DFT results

DFT-PBEsol run on HfNi3 (Pm-3m) (remark: doubtful: the average over energy may be far from the value at the Fermi level itself, and can even change the other way) finished: density of states within about 0.2 eV of the Fermi energy = 0.547 states/eV per atom
MS1 run on La3CAs (Pm-3m), at the lattice parameters of La3CSb finished: density of states within about 0.2 eV of the Fermi energy = 0.718 states/eV per atom